{"formula": "SiC", "sg": "P3m1", "case": "pressurized to 4.5 GPa", "measured": "SiC (6H, P63mc) at ambient pressure: density 3.21 g/cm³ (calculated from cell, X-ray)", "xc": "DFT-PBE", "lattice parameter a [angstrom]": 3.074, "unit cell dimension c [angstrom]": 12.57, "crystal density [g/cc]": 3.236, "avg. NN distance r_NN [angstrom]": 1.882}
{"formula": "Ti2IrPdSi4", "sg": "Pm", "xc": "r²SCAN+rVV10", "computed energy band gap [eV]": 0.0}
{"formula": "HgZn7SeTe7", "sg": "Pm", "case": "[001] axis strained uniaxially by -2%", "xc": "DFT-PBE", "hole eff. mass (directional harmonic avg.) [m_0]": 0.192, "ΔE vs. the undeformed cell [meV atom⁻¹]": 2.942, "longitudinal stress in uniaxial tension (+) or compression (−) [GPa]": -1.529}
{"formula": "SnGe3", "sg": "P-3m1", "case": "+4.5% biaxial strain parallel to (0001)", "xc": "DFT-PBE", "ΔE vs. the undeformed cell [meV atom⁻¹]": 37.23, "mean in-plane normal stress in the tension-positive convention [GPa]": 4.485}